Q: What does MS-PBEl give for monoclinic CaMgHfZrN4 (space group #10)?
A: The harmonic mean of the directional hole effective masses is 0.417 mₑ and the excess enthalpy over a mechanical mixture of P2/m Mg2HfZrN4 and P2/m Ca2HfZrN4 is 45.36 meV atom⁻¹.

Task: estimate the r2SCAN+D3(BJ) result for rhombohedral Nb3MoS8 (space group #160) ((0001) biaxial strain, ε = -1.5%).
Answer: density of states N(E) averaged over approximately EF ± 0.4 eV 0.564 states/eV per atom, strain energy 7.207 meV atom⁻¹ and average in-plane stress (σxx + σyy)/2 (tensile > 0) -4.157 GPa

Q: What does GGA-PBEsol give for hexagonal Ti3Ir2NiZn3 (space group #189) (remark: doubtful: the average over energy may be far from the value at the Fermi level itself, and can even change the other way)?
A: The density of states N(E) averaged over approximately EF ± 0.2 eV is 0.772 states/eV per atom.

Task: estimate the GGA-PBEsol result for rhombohedral Nb2NiAl3 (space group #166).
Answer: average volume per atom 14.6 Å^3/atom

Q: What does BEEF-vdW give for rhombohedral NbZrSnSe6 (space group #146)?
A: The heat of formation is -0.78 eV/atom.

Task: estimate the HSE result for tetragonal MgY2ScAs (space group #123).
Answer: density of states N(E) averaged over approximately EF ± 0.2 eV 0.726 states/eV per atom, isotropic shear modulus μ (Hill approximation) 36.57 GPa, E_VRH 90.38 GPa, elastic stiffness coefficient c11 142.6 GPa, elastic stiffness coefficient c12 9.56 GPa and elastic stiffness coefficient c13 17.80 GPa

Task: estimate the rVV10 result for trigonal TiZrSSe3 (space group #156).
Answer: density of states N(E) averaged over approximately EF ± 0.2 eV 0.182 states/eV per atom, isotropic shear modulus μ (Hill approximation) 23.10 GPa, E_VRH 57.33 GPa, elastic stiffness coefficient c11 111.2 GPa, elastic stiffness coefficient c12 26.29 GPa and elastic stiffness coefficient c13 12.78 GPa

Q: What does LDA give for full-Heusler TiNi2Sn?
A: The lowest q = 0 optical phonon frequency ν_opt (minus sign if imaginary) is 112.3 cm⁻¹.

Q: What does GGA-PBEsol give for cubic Na8Se3S (space group #221) (remark: doubtful)?
A: The harmonic mean of the directional hole effective masses is 0.776 mₑ.

Q: What does HSE give for monoclinic Pb2MgSnTe4 (space group #10)?
A: The heat of formation is -0.53 eV/atom.

Q: What does r2SCANh give for Al3PSb2 (space group I-4m2) (+1% biaxial strain in the (110) plane, other dimensions held)?
A: The theoretical lowest direct bandgap is 1.596 eV.

Task: estimate the HSE06+D3(BJ) result for orthorhombic LaSeCl (space group #59).
Answer: theoretical band gap 3.17 eV

Task: estimate the GGA-PBEsol result for hexagonal RbCsSc2Te4 (space group #187).
Answer: heat of formation -1.25 eV/atom

Task: estimate the GGA-PBEsol result for trigonal CoAg3C6P6 (space group #162) (remark: doubtful: the cell is unstable against strain in DFT).
Answer: elastic stiffness coefficient c11 -27.38 GPa, elastic stiffness coefficient c12 60.35 GPa, elastic stiffness coefficient c13 22.14 GPa, elastic stiffness coefficient c33 53.17 GPa and elastic stiffness coefficient c44 -33.30 GPa

Q: What does HSE give for YScS2 (space group P4/mmm) (remark: doubtful: it includes the strain energy of another functional's geometry)?
A: The excess enthalpy over a mechanical mixture of Fm-3m ScS and Fm-3m YS is 39.73 meV atom⁻¹.

Q: What does PET-OMAD-S (machine-learned potential) give for trigonal Zn2SeTe (space group #156) (remark: without LO-TO splitting)?
A: The highest optical phonon frequency at Γ is 209 cm⁻¹.

Q: What does LDA give for tetragonal aluminum monoxycarbide (space group #115)?
A: The heat of formation is -1.41 eV/atom.

Task: estimate the r²SCAN result for ZnGa2O4 (space group Imma).
Answer: average volume per atom 10.3 Å^3/atom

Q: What does r2SCANh give for orthorhombic LiFeF4 (space group #65)?
A: The theoretical band gap is 3.72 eV.

Task: estimate the HISS result for Pt3Al (space group I4/mcm).
Answer: average volume per atom 14.5 Å^3/atom

Q: What does HSE give for orthorhombic SnVGe2 (space group #26)?
A: The theoretical band gap is 0.00 eV.

Task: estimate the EAM (force field) result for MoPd2Au2 (space group P-3m1) (remark: without LO-TO splitting).
Answer: highest optical phonon frequency at Γ 191 cm⁻¹

Task: estimate the r²SCAN result for monoclinic Ag2Al2SSe3 (space group #5) (under uniaxial strain of +3.6% in the [100] direction, other dimensions fixed).
Answer: lowest q = 0 optical phonon frequency ν_opt (minus sign if imaginary) 32.22 cm⁻¹, one-third of the trace of the high-frequency dielectric tensor 5.866 and long-wavelength refractive index n∞ averaged over polarisation directions 2.422

Q: What does GGA-PBEsol give for cubic ScAg4Al (space group #216)?
A: The theoretical band gap is 0.00 eV.